Simulation summary

## α-cristobalite SiO2(101) with 4.9 single silanols per nm², MoO2Cl2 adsorbed on a full inhibitor layer of (dimethylamino)trimethylsilane (bound by SiMe3(NMe2) + H* → SiC3H9* + C2H7N; 2.5 per nm²), 1.63 nm² cell, gas at 10 Pa
transition-state theory on r2SCAN+rVV10 results
remark: not checked against measurements; with estimated vibrations
log10 of the equilibrium fractional coverage by the intact molecule, ignoring reactions (400 °C): -10.3

## amorphous InGaZnO<sub>4</sub> cooled from the melt at 3 K/ps, O atom (bonded to 1 In and 2 Ga; to 2 In and 2 Ga without the defect; 3.03 Å from the defect) at an O vacancy holding one H (charge +1; as H on metal; the missing O was bonded to 1 In, 1 Ga and 2 Zn; nearest metals Zn at 1.7 Å, Zn at 1.8 Å, Ga at 2.1 Å, In at 3.0 Å and Zn at 3.2 Å)
r²SCAN results
remark: not checked against measurements; a learned potential made the glass; includes a lasting rearrangement of the glass; without the cell's charged background, about 0.2 eV higher per unit of positive charge; with the core hole its sign may differ
initial-state O 1s binding-energy shift (relative to its element's mean in the defect-free film): 0.10 eV
initial-state O 1s binding-energy shift (relative to the same atom without the defect): -0.21 eV

## As–Tl pair (neutral atoms, isolated), lowest electronic state found, classical scattering, repulsive part of the potential, Tl projectile on a stationary As target, lab-frame energy
scalar-relativistic r2SCAN results
remark: not checked against measurements
nuclear stopping cross section (at 373 eV): 719 eV Å²
nuclear stopping cross section (at 1118 eV): 1410 eV Å²
nuclear stopping cross section (at 3728 eV): 2710 eV Å²
nuclear stopping cross section (at 11184 eV): 4460 eV Å²

## hexagonal SnNi<sub>3</sub>
LAK results
remark: not checked against measurements
ballistic conductance per area (across the (0001) plane): 0.821 ×10¹⁵ S/m²
ballistic conductance per area (across the (10-10) plane): 0.439 ×10¹⁵ S/m²
ballistic conductance per area (across the (11-20) plane): 0.459 ×10¹⁵ S/m²
ballistic conductance per area (across the (10-11) plane): 0.667 ×10¹⁵ S/m²
ballistic conductance per area (mean over all planes): 0.586 ×10¹⁵ S/m²

## β-Si<sub>3</sub>N<sub>4</sub>(0001) substrate with reactive-site densities of 6.0 NH<sub>2</sub>/nm² and 6.0 NH/nm², reaction N-H* + ZnEt2 → N-ZnEt* + C2H6 (first ligand exchange), slab model with a 1.50 nm² lateral cell
r2SCAN+rVV10 results
length of the new Zn-N bond in the product: 1.82 Å

## Ta<sub>2</sub>N (P-31m), Ti diffusion via vacancies, occupying the Ta lattice site, associated with a missing Ta atom
r²SCAN results
remark: not checked against measurements
solute-vacancy binding energy (positive if they attract): -0.01 eV

## the aqueous cleavage of the Si-O bond of Si(OH)3-OH by OH⁻, 3 further explicit waters, etchant at 1 mol/L, associative path
r2SCAN-D4/SMD//B3LYP-D4 results
remark: this method missed its lab check; the change with temperature is unreliable
log10 of the Eyring rate per bond in s⁻¹ (80 °C, 1 mol/L of etchant): 5.2

## gaseous CrI, name: chromium monoiodide
B2GP-PLYP-D3(BJ)//ωB97X-D3(BJ) results
remark: not checked against measurements; includes a large, rough spin-orbit shift
vertical ionization energy: 8.05 eV
adiabatic ionization energy: 8.03 eV

## Si-terminated fluorite CoSi2(111) / 4 atomic planes of hcp Ru(0001) / Si-terminated fluorite CoSi2(111) junction, bottom-to-top order, 7:13:7 commensurate interface supercell (surface cells per layer), max. strain 1.3%, layer-to-layer twist of close-packed rows 5°, then 5°, top and bottom electrodes aligned
r2SCAN + Landauer transport results
remark: this method missed its lab check on sharp joins of pure metals; an idealized interface
specific resistance: 2.75 fΩ m²
mean electron reflection probability: 69.5 %
Landauer conductance per area: 0.2522 ×10¹⁵ S/m²

## perovskite BaTiO3 with 3 Sn for Ti in 8 formula units, one quasi-random cell, stress-free, space group Cm
DD-PBE0 on r2SCAN+rVV10 geometries results
remark: not checked against measurements
calculated band gap: 4.38 eV

## surface decomposition of SiBr<sub>3</sub>Cl* to SiBr<sub>3</sub>* + Cl* on the Si termination of NbSi<sub>2</sub>(10-12)
harmonic transition-state theory on r2SCAN+rVV10//rev-vdW-DF2 results
remark: the same calculation in rev-vdW-DF2 missed its lab check on barriers; the path may rise further; only an estimate, as no saddle converged
log10 of the forward rate constant in s⁻¹ (200 °C): 7.9
log10 of the forward rate constant in s⁻¹ (300 °C): 8.7
log10 of the forward rate constant in s⁻¹ (400 °C): 9.2
log10 of the backward rate constant in s⁻¹ (300 °C, per site at unit coverages): -3.0
log10 of the reaction probability per collision from the gas (300 °C): -4.3

## splitting of chemisorbed MoOI<sub>2</sub> into adsorbed MoI<sub>2</sub> and an oxygen adatom on Si-terminated MoSi<sub>2</sub>(112) with the tetragonal structure
optB88-vdW//rev-vdW-DF2 results
remark: this method puts whole depositions too far uphill
reaction energy (each species adsorbed separately): -0.60 eV

## amorphous InGaZnO_x (In/Ga/Zn molar ratio 5/1/6), Zn atom (neighbours O at 1.95, 1.99, 2.03 and 2.05 Å; nearest metal In at 3.02 Å; 2.24 Å from the defect) at interstitial H (charge +1; as a hydroxyl; nearest metals Zn at 2.2 Å, Zn at 2.5 Å, In at 2.6 Å, In at 2.7 Å and Ga at 2.9 Å)
r2SCAN ΔSCF results
remark: not checked against measurements; a learned potential made the glass; without the cell's charged background, about 0.2 eV higher per unit of positive charge
core-level Zn 2p binding-energy shift (relative to its element's mean in the defect-free film): 0.36 eV

## o-HfO<sub>2</sub> (Pca2<sub>1</sub>), P<sub>i</sub>
HSE06 results
remark: a lower state may be missing; the host's gap may be too narrow; this method missed its lab check
transition level above valence band (+3/+1): 3.52 eV
transition level below conduction band (+3/+1): 2.55 eV
transition level above valence band (+1/-1): 3.86 eV
transition level below conduction band (+1/-1): 2.21 eV
transition level above valence band (-1/-3): 4.34 eV
transition level below conduction band (-1/-3): 1.73 eV

## β-Ga<sub>2</sub>O<sub>3</sub>(010) without adsorbates, reaction HfCl4 → HfCl3* + Cl* (dissociative adsorption), slab model with a 1.37 nm² lateral cell
r2SCAN+rVV10 results
length of the new Hf-O bond in the product: 1.96 Å
length of the new Cl-Ga bond in the product: 2.28 Å

## near-interface trivalent silicon (two N back bonds, one O back bond), Si<sub>4</sub>O<sub>5</sub>N<sub>2</sub> on Si(001), 1.9 Å into the amorphous Si4O5N2 from interface 1, total charge 0, reaction: Si-H + NH3 → Si-NH2 + H2
RPBE results
remark: one path at one site in one model; a route with other bond changes is lower; an end point may not be fully relaxed; more than one step, with one saddle converged; not checked against measurements
reverse barrier: 2.57 eV

## Ru(0001)-(1×1)-H with H in all fcc hollows, C atom (in C5H9N2, which has no bond to the surface; bonded to H, C and N; one of 2 alike) of reacted 1,3-dimethylimidazol-2-ylidene (turned into C5H9N2 (with H from the slab, with no bond to the surface)), coverage 0.99 × 10¹⁴ cm⁻²
PBEsol ΔSCF on r2SCAN+rVV10 geometries results
remark: its lab check passed, but had no case like this; other products may be lower; the hole is probably overscreened in this small cell; a charge-transfer final state, so the main line may lie higher
core-level C 1s binding energy (from the Fermi level, calibrated to one measured line): 286.45 eV

## one cesium atom on an unsupported, defect-free monolayer of 1T-ZrS<sub>2</sub>
RPBE on r2SCAN+rVV10 geometries results
remark: the same calculation in r2SCAN+rVV10 missed its lab check
binding energy (at its deepest site, against the free atom, positive if bound): 2.67 eV

## gas-phase dissociative electron attachment e⁻ + SnMe(CF3) → Sn(CF3)⁻ + CH3
PBE0-D3(BJ)//ωB97X-D3(BJ) results
remark: not checked against measurements
thermochemical threshold energy at 0 K: 0.66 eV

## AlPt (P2<sub>1</sub>3), free-standing 1.69 nm thick (111) film, 24-atomic-layer slab, asymmetrically terminated, top ending in Pt and truncated 0.87 Å above the next Al layer
r²SCAN results
density of states at the Fermi level: 0.266 states/(eV atom)

## amorphous InGaZnO_x (In/Ga/Zn molar ratio 2/1/1), 12 O atoms (those within 4 Å of the defect) at interstitial H (charge -1; as H on metal; nearest metals Zn at 1.7 Å, In at 2.0 Å, Ga at 2.7 Å, In at 3.2 Å and In at 3.3 Å)
r²SCAN results
remark: not checked against measurements; a learned potential made the glass; usually not the lowest form at this charge; without the cell's charged background, about 0.2 eV higher per unit of positive charge
mean initial-state O 1s binding-energy shift (relative to the same atoms without the defect): -0.13 eV

## a-Al<sub>2</sub>O<sub>3</sub> with OH coverage of 7.2 nm⁻², surface O atom (bonded to H and 2 Al; donating an H bond to O; 2.5 Å below the adsorbate-free surface's top heavy atom) beside intact adsorbed Hf(OMe)4, coverage 0.90 × 10¹⁴ cm⁻²
PBEsol ΔSCF on r2SCAN+rVV10 geometries results
remark: its lab check passed, but had no case like this; one small patch, and a learned potential made the glass; the surface is metastable, as it has a lower form; partly dissociated, with a bond stretched by over 18%; a bond of the surface opens
core-level O 1s binding energy (from the vacuum level of the adsorbate-free surface, calibrated to one measured line): 537.55 eV
core-level O 1s binding-energy shift (relative to the substrate's own line): 1.51 eV

## 3C-SiC (F-43m), interstitial Ni, neutral, 1e20 defects/cm³
PBEsol (partly with r2SCAN force constants) + T-matrix and Boltzmann transport results
remark: the same calculation in r2SCAN missed its lab check
mean phonon-defect scattering rate from the force-constant change alone (2 THz): 0.085 ns⁻¹
mean phonon-defect scattering rate from the force-constant change alone (3 THz): 0.49 ns⁻¹
mean phonon-defect scattering rate from the force-constant change alone (4 THz): 1.8 ns⁻¹
mean phonon-defect scattering rate from the force-constant change alone (6 THz): 12 ns⁻¹
mean phonon-defect scattering rate from the force-constant change alone (8 THz): 47 ns⁻¹
mean phonon-defect scattering rate from the force-constant change alone (12 THz): 44 ns⁻¹

## Al<sub>3</sub>Hf<sub>3</sub>C<sub>5</sub> (P6<sub>3</sub>/mmc), r2SCAN lattice parameters and atomic positions
GGA-PBEsol results
product ρλ of resistivity and mean free path (constant mean free path, along a): 22.0 ×10⁻¹⁶ Ω m²
product ρλ of resistivity and mean free path (constant mean free path, along c): 1110 ×10⁻¹⁶ Ω m²
product ρλ of resistivity and mean free path (constant mean free path, from the conductivity's mean over directions): 32.7 ×10⁻¹⁶ Ω m²

## amorphous oxide of In and Ga in the atomic ratio 1:2, O atom (bonded to 2 In and 2 Ga; 2.76 Å from the defect) at interstitial H (charge -1; as H on metal; nearest metals In at 1.8 Å, Ga at 1.9 Å, Ga at 3.2 Å, In at 3.3 Å and Ga at 3.7 Å)
HSE06 on r2SCAN geometries results
remark: such values missed their lab check; a learned potential made the glass; usually not the lowest form at this charge
quadrupole coupling C_Q of ¹⁷O: -2.25 MHz

## CH3N adsorbed on Al-terminated θ-CuAl2(001)
rev-vdW-DF2 results
remark: this method missed its lab check
formation energy (against CH4(g), NH3(g) and H2(g)): -0.37 eV

## gaseous SnCl⁻, anion of: tin monochloride
ωB97M-V//ωB97X-D3(BJ) results
ground-state spin multiplicity: 3

## reaction [Cu(H<sub>2</sub>O)<sub>6</sub>]²⁺ + C<sub>2</sub>H<sub>6</sub>O<sub>7</sub>P<sub>2</sub>²⁻ ⇌ [Cu(C<sub>2</sub>H<sub>6</sub>O<sub>7</sub>P<sub>2</sub>)(H<sub>2</sub>O)<sub>3</sub>] + 3 H<sub>2</sub>O in aqueous solution, ligand, in any protonation state: 1-hydroxyethane-1,1-diphosphonate
ωB97M-V/SMD//B3LYP-D4 with 12 explicit outer waters results
remark: this method missed its lab check; the method's mean absolute error on like measurements is 1.8 log units
log10 of the binding constant at 25 °C: 7.8
standard Gibbs energy of reaction at 25 °C: -44.7 kJ/mol

## L12 SnPd<sub>3</sub>, r2SCAN lattice parameters and atomic positions
GGA-PBEsol results
ballistic conductance per area (across the (001) plane): 0.121 ×10¹⁵ S/m²
ballistic conductance per area (across the (110) plane): 0.132 ×10¹⁵ S/m²
ballistic conductance per area (across the (111) plane): 0.130 ×10¹⁵ S/m²

## gas-phase dissociative electron attachment e⁻ + i-C3F7I → CF3CFICF2 + F⁻, parent molecule: heptafluoro-2-iodopropane
B2GP-PLYP-D3(BJ)//ωB97X-D3(BJ) results
remark: not checked against measurements
thermochemical threshold energy at 0 K: 1.69 eV

## gas-phase ion-pair formation e⁻ + SiH3(OPh) → SiH2(OPh)⁺ + H⁻ + e⁻
ωB97M-V//ωB97X-D3(BJ) results
remark: not checked against measurements
thermochemical threshold energy at 0 K: 10.12 eV

## m-ZrO<sub>2</sub> (space group P21/c) with substitutional La at 3.12% and Al at 3.12% of cation sites plus charge-compensating vacancies at 1.56% of O sites, fully relaxed, single Zr<sub>30</sub>LaAlO<sub>63</sub> SQS
r²SCAN results
mean static permittivity (at fixed strain): 20.8
lowest principal static permittivity (at fixed strain): 17.5
middle principal static permittivity (at fixed strain): 21.9
highest principal static permittivity (at fixed strain): 22.9